{"formula": "Mg diffusion along the Σ11 (113)[1-10] symmetric tilt grain boundary in fcc Cu", "xc": "DFT-PBEsol", "remark": "the same calculation in r2SCAN missed its lab check", "migration barrier of the pair of substitutional Mg and a vacancy on Cu sites (along [1-10]) [eV]": 0.98, "migration barrier of the pair of substitutional Mg and a vacancy on Cu sites (along [33-2]) [eV]": 1.34}